[SCAN] trigonal NbMoN2 in No. 164, external pressure of 10 GPa: density of states within about 0.2 eV of the Fermi level = 0.378 states/eV per atom, mean Fermi velocity = 6.347 10⁵ m/s
[r2SCAN+D3(BJ)-ATM] orthorhombic CuBiH4 in No. 65, external pressure of 2 GPa: density of states within about 0.2 eV of the Fermi level = 0.183 states/eV per atom
[DFT-LDA] FeCoPtNi in Pmmm, +1.6% biaxial strain in the (010) plane, other dimensions held: density of states within about 0.2 eV of the Fermi level = 0.805 states/eV per atom, mean Fermi velocity = 3.416 10⁵ m/s, spin polarisation near the Fermi level = -42.11 %, largest spin moment on one atom = 2.781 μB
[revTPSS] monoclinic K2TaBiO6 in No. 6, with the lattice vectors of K2TaNbO6: density of states within about 0.2 eV of the Fermi level = 0.079 states/eV per atom
[DFT (PBEsol)] YNiAl in P-62m: density of states within about 0.2 eV of the Fermi level = 0.752 states/eV per atom
[DFT (PBEsol)] monoclinic PtMoSe4 in No. 10, external pressure of 1 GPa: density of states within about 0.2 eV of the Fermi level = 0.614 states/eV per atom
[DFT (PBEsol)] hexagonal Ni2AsBi in No. 187: density of states within about 0.2 eV of the Fermi level = 0.606 states/eV per atom, mean Fermi velocity = 5.603 10⁵ m/s
[DFT-LDA] orthorhombic Pb2SiC in No. 25, -3.6% [001] uniaxial strain: density of states within about 0.2 eV of the Fermi level = 0.348 states/eV per atom, mean Fermi velocity = 8.983 10⁵ m/s
[rev-vdW-DF2] NbTiN2 in P4/mmm, +2% biaxial strain in the (100) plane, other dimensions held: density of states within about 0.2 eV of the Fermi level = 0.489 states/eV per atom, mean Fermi velocity = 7.417 10⁵ m/s, energy relative to the unstrained cell = 17.06 meV/atom, mean in-plane stress, positive in tension = 12.93 GPa
[optB86b-vdW] monoclinic TaPtSe4 in No. 10: density of states within about 0.2 eV of the Fermi level = 0.555 states/eV per atom
[BLYP] alpha-nickel sulphide in No. 194, +2.4% shear deformation between [11-20] and [1-100]: density of states within about 0.2 eV of the Fermi level = 0.716 states/eV per atom, mean Fermi velocity = 3.048 10⁵ m/s, energy relative to the unstrained cell = 0.213 meV/atom, shear stress = 0.214 GPa
[DFT-LDA] Fe2CoNi in P4/mmm, +0.5% uniaxial strain along [001]: density of states within about 0.2 eV of the Fermi level = 1.169 states/eV per atom, mean Fermi velocity = 2.355 10⁵ m/s, spin polarisation near the Fermi level = -74.33 %, largest spin moment on one atom = 2.587 μB, energy relative to the unstrained cell = 0.123 meV/atom, uniaxial stress, positive in tension = 0.602 GPa
[WC] tetragonal FeCoGa2 in No. 123: density of states within about 0.2 eV of the Fermi level = 0.735 states/eV per atom, mean Fermi velocity = 2.700 10⁵ m/s, spin polarisation near the Fermi level = -48.66 %, largest spin moment on one atom = 0.443 μB
[LDA (VWN)] AlB2-type hafnium diboride, -1.6% [0001] uniaxial strain: density of states within about 0.2 eV of the Fermi level = 0.103 states/eV per atom
[revPBE+D3(BJ)] rhombohedral In2AsSb in No. 166: density of states within about 0.2 eV of the Fermi level = 0.543 states/eV per atom, mean Fermi velocity = 7.823 10⁵ m/s
[rev-vdW-DF2] monoclinic PtPdAu2 in No. 10: density of states within about 0.2 eV of the Fermi level = 0.640 states/eV per atom, mean Fermi velocity = 4.954 10⁵ m/s